1. Ag2BiSnO6 (C2): r2SCAN meta-GGA volume 15.0 Å³/atom
2. ScGa₄N₅ (R3m, no. 160): r2SCAN meta-GGA calculated band gap 2.20 eV
3. MnFePt2 (P4/mmm): r2SCAN meta-GGA shear modulus 88 GPa, Young's modulus 229 GPa
4. Ru₃Pd (P3̄m1, no. 164): r2SCAN meta-GGA volume 13.8 Å³/atom